Calculated properties

* Mg32GeSi15 in Im-3m, element: Ge: r²SCAN, harmonic single-axis r.m.s. atomic displacement √⟨u²⟩ of Ge at T = 298 K (r2SCAN meta-GGA) 0.082 Å